Calculated properties

[TASK] NaO (Cmce, no. 64): electron effective mass m* = 1.73 m_e
[SCAN] MgLaScO4 (Aem2, no. 39), with the lattice vectors of MgLaLuO4: electron effective mass m* = 1.10 m_e
[rSCAN] CsK2AsO4 (I-42m, no. 121): electron effective mass m* = 0.44 m_e
[r2SCAN meta-GGA] K5HBr4 (R-3m, no. 166): electron effective mass m* = 0.42 m_e
[LDA+U] In3GaV4O16 (C2, no. 5) (remark: doubtful): electron effective mass m* = 1.99 m_e
[DFT (PBEsol)] Mg3Zn3S5Se (P1, no. 1), under uniaxial strain of +1.2% in the [100] direction: electron effective mass m* = 0.20 m_e
[PBEsol+D3(BJ)] C20Cl14N4 (P-1), at 3 GPa: electron effective mass m* = 1.75 m_e
[r2SCAN+D4+SOC] C10H6Te2 (P-1, no. 2), (001) plane strained biaxially by -3.6%, remaining dimensions unchanged: electron effective mass m* = 1.60 m_e